Computed values

| Compound | Space group | Theory | Cell volume per atom [Å^3/atom] |
|---|---|---|---|
| Na₃Sr₇Pt₂ | Cmmm | DFT (r2SCAN) | 44.4 |
| Sc₈C₃NS₄ | R3̄m | DFT (r2SCAN) | 15.0 |
| Li2Pb3ThTe6 | C2/m | r2SCAN+rVV10 | 32.0 |
| CoSnF4 | P-1 | r2SCAN+U | 13.8 |
| Cu3MgTe4 | P-43m | DFT (r2SCAN) | 24.7 |
| Sc₃ZnIn | Cmcm | DFT (r2SCAN) | 21.5 |
| ZrIBr | P2₁/m | r2SCAN+rVV10 | 28.9 |
| Rb₃LiNp₂S₆ | C2/m | r2SCAN+rVV10 | 26.9 |